First-principles data

amorphous In-Ga-Zn-O (In:Ga:Zn = 2:3:1), O atom (bonded to 1 In and 2 Ga; 2.77 Å from the defect) at interstitial H (charge +1; as a hydroxyl; nearest metals Ga at 2.4 Å, In at 2.5 Å, Ga at 2.5 Å, Ga at 2.8 Å and Ga at 3.0 Å); HSE06 on r²SCAN geometries (remark: such values missed their lab check; a learned potential made the glass; includes a lasting rearrangement of the glass); quadrupole coupling C_Q of ¹⁷O 5.77 MHz